{"compound": "Ba2ZrTiN4", "space_group": "P4mm", "system": "+2.4% biaxial strain in the (001) plane", "method": "r2SCAN", "lowest zone-center optical phonon frequency (negative if imaginary) [cm-1]": 77.37}
{"compound": "monoclinic Nb4CN3", "space_group": "#10", "method": "PBEsol", "Debye temperature ΘD from the average sound velocity [K]": 738.4}